Computed values

| Formula | Symmetry | Case | Method | Remark | Result |
|---|---|---|---|---|---|
| AsH3 on an initially clean, non-crystalline InGaZnO4 surface | - | intact molecule, surface coverage 0.86 nm^-2 | r2SCAN+rVV10 | one small patch, and a learned potential made the glass | q_ads (Bader, net) 0.20 e; vacuum-level change caused by the adsorbate -0.85 eV |
| NbP | I41md | free-standing 1.09 nm thick (112) film, 10 atomic layers, unlike faces with the top one Nb-terminated, 300 K, current along [11-1] | RPBE on rescaled r2SCAN geometries | not checked against measurements; functionals differ widely on its moments | ballistic Landauer conductance per width 2.30 G₀/nm; G_ballistic/A 0.162 ×10¹⁵ S/m²; specific ballistic conductance (G/A) divided by its bulk value 4.39; (σ/τ)/(σ/τ)_bulk at equal constant τ 2.39 |
| a-HfO2 with an OH site density of 6.7 sites/nm² | - | full inhibitor layer of butylphosphonic acid (bound by BuPO3H2 + OH* → PC4H10O3* + H2O), surface cell area 1.19 nm², 3.3 molecules nm⁻² | r2SCAN+rVV10 | one patch of a glass that a learned potential made; sensitive to the site; some protons have moved | largest pinhole diameter after desorption of the least strongly bound molecule 3.3 Å; fractional surface coverage by the molecules' van der Waals spheres 0.93; maximum pinhole diameter 1.6 Å; average layer height above the surface, taken at the molecules' uppermost atoms 5.3 Å |
| bare NiSi(010), in the setting Pnma, whose b is the shortest axis | - | C atom (bonded to 3 H and Al) of intact adsorbed AlMe3, coverage 0.89 per nm² | PBEsol ΔSCF on r2SCAN+rVV10 geometries | its lab check passed, but had no case like this; the thin slab distorts; the surface is metastable, as it has a lower form; at best metastable, as a reacted form is lower | Fermi-referenced C 1s XPS binding energy calibrated to a single measured peak 283.51 eV |
| amorphous MoO3 with 4.1 OH per nm² (a model of molybdenum's native oxide) | - | reaction O-H* + HfI4 → O-HfI3* + HI, 1.46 nm² cell | r2SCAN+rVV10 | this method missed its lab check on barriers; one patch of a glass that a learned potential made | transition-state energy relative to the separated reactants -0.73 eV |
| OH-functionalized amorphous SiO2 at 4.1 OH/nm² | - | etch step (*O)Si(OH)3 + H2O(g) → *OH + Si(OH)4(g) (H2O breaking the last Si-O back bond, with a neighbouring group of the surface as the proton's relay; once the site has reacted with 2 H2O), scission of the 1.63 Å bond at the Si with starting Si-O bonds of 1.61, 1.61, 1.63 and 1.65 Å, in-plane cell area 1.45 nm² | HSE06-D3(BJ)//r2SCAN+rVV10 with a ωB97M-V cluster correction | not checked against measurements; one patch of a glass that a learned potential made; one site of one small amorphous model; the surface is metastable, as it has a lower form | pre-reaction adsorption energy (negative = favorable) -0.68 eV; energy of reaction for infinitely separated reactants and products 0.86 eV; reaction energy from separated reactants to adsorbed products -0.23 eV; desorption energy E_des of the volatile product 1.09 eV |
| W(110) (clean surface) | - | MoCl5 adsorbed on a full inhibitor layer of hexafluoroacetylacetone (enol) (bound by Hhfac → C5HO2F6* + ½ H2; 2.0 per nm²), less one molecule per cell,, surface cell area 1.48 nm², p = 10 Pa | transition-state theory on rev-vdW-DF2//r2SCAN+rVV10 | not checked against measurements; with estimated vibrations | log10 of the fractional coverage of physisorbed or chemisorbed intact molecules in equilibrium with the gas at 400 °C, not counting reactions 0.0 |
| isolated Al(ads) at step B (triangular microfacet) of Cu(111) | - | - | transition-state theory on r2SCAN+rVV10 | this method missed its lab check on barriers; the adatom is metastable, as it's lower once it enters or rearranges the surface | hop-over (roll-over) step-descent rate per path at 25 °C 7200 s⁻¹; hop-over (roll-over) step-descent rate per path at 100 °C 400000 s⁻¹; hop-over (roll-over) step-descent rate per path at 250 °C 3.9e+07 s⁻¹; hop-over (roll-over) step-descent rate per path at 400 °C 5e+08 s⁻¹ |
| SiCl2CH3(ads) → SiClCH3(ads) + Cl(ads) on Si-terminated CoSi2(111) | - | - | harmonic transition-state theory on r2SCAN+rVV10//rev-vdW-DF2 | the same calculation in rev-vdW-DF2 missed its lab check on barriers | log10 of the forward rate coefficient in s⁻¹ at 200 °C 10.7; log10 of the forward rate coefficient in s⁻¹ at 300 °C 11.0; log10 of the forward rate coefficient in s⁻¹ at 400 °C 11.2; log10 of the site-normalized backward rate constant in s⁻¹ at unit coverages, 300 °C 9.6 |
| substitutional O2 on the Se site in freestanding single-layer 1T-ZrSe2 | - | - | hybrid DFT (HSE06) | - | thermodynamically stable charge state with the Fermi level at mid-gap 0.00 e; highest stable charge state 0.00 e; q_min (stable charge states) -2 e |
| the bcc Mo(110) / about 10 Å of melt-quenched Ta2N / bcc Mo(110) junction | - | mean of 3 small samples, listed from the bottom up, close-packed rows parallel | DFT (r2SCAN) | this method missed its lab check; a learned potential made the glass; the film has reacted with the leads; it has moments that may be an artifact | unrelaxed work of separation at the weakest rigid cut 5.01 J m-2; relaxed work of separation at the weakest rigid cut 3.91 J m-2 |
| Re3P4 | C2/m | r2SCAN structure, axes b < c < a | LAK + Boltzmann transport with a constant relaxation time | the same calculation in r2SCAN missed its lab check on Hall coefficients for a constant mean free path; the mean Hall coefficient's sign depends on the scattering that is assumed; so anisotropic that a polycrystal's value can lie far from the mean | direction-averaged ordinary low-field Hall coefficient RH at 295 K (negative for electrons) 0.259 ×10⁻¹⁰ m³/C |
| dimerized Si0.5Ge0.5(100)-2×1 with one H adsorbed at each end of every dimer | - | reaction Si-H* + WF6 → Si-WF5* + HF (ligand exchange on a hydrogen-ended surface), surface supercell of 1.22 nm² | RPBE//r2SCAN+rVV10 | not checked against measurements; a higher saddle may lie on the way; one random arrangement of the alloy | transition-state energy relative to the adsorbed state 1.99 eV; transition-state energy relative to the separated reactants 2.21 eV; Eb,rev referenced to the adsorbed products 0.55 eV; overall reaction barrier, maximum energy rise from any state to a subsequent state, including product desorption 2.21 eV |
| coincidence interface of W(110) with N-terminated TiN(111) | - | 14:13 heterointerface supercell, azimuthal angle 0.8°, misfit strain of 0.8% and -2.2% accommodated in TiN | RPBE | the same calculation in r2SCAN missed its lab check; an idealized interface | work of adhesion 3.82 J m-2; work of separation for a clean split at the interface, with no atoms transferred between the faces 4.11 J m-2 |
| gas-phase reaction Sb(SiMe3)Cl2 → SbCl2 + SiMe3 | - | - | PBE0-D3(BJ) | - | bond dissociation energy at 298 K (as an enthalpy) 242.6 kJ mol⁻¹; molar reaction entropy Δ_rS_m at 298 K and 1 bar 175 J/(mol K) |
| dissociative ionization of gaseous Ir(C2H4) to Ir + C2H4⁺ + 2 e⁻ by electron impact | - | - | ωB97M-V//ωB97X-D3(BJ) | not checked against measurements; unsure, as CCSD(T) disagrees; includes a large, rough spin-orbit shift | thermochemical threshold Eth(0 K) 12.13 eV |
| CH3CH2CH3* dissociation into CH3CH2CH2* and H* on the Si-terminated C49-TiSi2(021) surface (a < c < b) | - | - | rev-vdW-DF2 | - | d(C–H) at the transition state for the bond being cleaved 1.50 Å; rigid-slab imaginary frequency at the first-order saddle point, given as a positive number 1203 cm^-1; q_Bader(ads) at the TS -0.41 e; zero-point energy contribution to the forward activation barrier -0.15 eV |
| gas-phase dissociative ionization e⁻ + GeCl2(NMe3) → GeCl(NMe3) + Cl⁺ + 2 e⁻ | - | - | r2SCAN-D4//ωB97X-D3(BJ) | not checked against measurements | thermochemical threshold Eth(0 K) 17.19 eV |
| gas-phase dissociative ionization e⁻ + InEtCl → InEt + Cl⁺ + 2 e⁻ | - | - | B2GP-PLYP-D3(BJ)//ωB97X-D3(BJ) | not checked against measurements | thermochemical threshold Eth(0 K) 15.73 eV |
| C16 copper dialuminide | - | iron incorporated on the aluminum sublattice (Fe_Al) | DFT (r2SCAN) | not checked against measurements | algebraically smallest eigenvalue of Pij, the elastic dipole tensor (positive if the crystal expands) -4.9 eV; intermediate eigenvalue of the elastic dipole tensor (positive for lattice expansion) -2.8 eV; largest principal value of the elastic dipole tensor (positive for lattice expansion) -1.2 eV |
| CH2C(O)CHC(CH2)O adsorbed on Rh(111) with an O precoverage of 6.0 nm⁻² | - | A = 1.01 nm² | RPBE//rev-vdW-DF2 | the same calculation in rev-vdW-DF2 missed its lab check on clean surfaces | formation energy w.r.t. CH4(g) + H2O(g) + H2(g) 8.23 eV; adsorption energy relative to that on the clean surface (positive = destabilized) 1.10 eV |
| the gas-phase reaction HfCpCl3 + cyclo[CH2SiH2CH2SiH2] → Hf(CH2SiH2CH2SiH2(cyclo[CHCHCHCHCH]))Cl3 | - | second reactant: a molecular model of a carbosilane ring of two Si; surface modeled: a low-k organosilicate | PBE0-D3(BJ)//ωB97X-D3(BJ) | not checked against measurements; the new group bends back onto the metal, which a surface may not allow | enthalpy change from reactants to products at 298 K 66.8 kJ mol⁻¹ |
| Ru(0001) (clean surface) | - | inhibitor layer of hexamethyldisilazane (bound by SiMe3(NHSiMe3) → Si2C6H18N* + ½ H2), supercell area of 1.57 nm² | rev-vdW-DF2//r2SCAN+rVV10 | r2SCAN+rVV10 missed its lab check on layers' densities and losses | mean reaction energy of the molecules added between 0 and 0.6 per nm² -1.16 eV; mean reaction energy of the molecules added between 0.6 and 1.3 per nm² -1.00 eV; mean reaction energy of the molecules added between 1.3 and 1.9 per nm² -0.89 eV |
| SiO2/GaN (polar faces) | - | O atom (bonded to 2 Si at 1.63 to 1.65 Å with an angle of 140°; 3.2 Å from the defect's centre; 2.3 Å into the amorphous SiO2 from the interface at the Ga face (0001) of GaN) at an O vacancy (charge 0; 4.4 Å into the amorphous SiO2 from the interface at the Ga face (0001) of GaN) in a stack | HSE06 ΔSCF | atoms' shifts narrowly missed their lab check; one small model of the interface | EB − ⟨EB⟩ for O 1s (average taken inside the amorphous SiO2 without the defect) -0.42 eV |